DFT results

| crystal | space group | method | energy of formation [eV/atom] |
|---|---|---|---|
| Eu2AgSi3 | Fddd | DFT-r2SCAN | -0.59 |